Computed values

PBE0-D3(BJ)//ωB97X-D3(BJ) run on gas-phase protolysis Ti(N(CH3)2)2Cl2 + CH3OH → Ti(N(CH3)2)(CH3O)Cl2 + HN(CH3)2 (remark: the same calculation in ωB97M-V missed its lab check on transition metals' reaction enthalpies) finished: reaction enthalpy at 298 K = -53.5 kJ/mol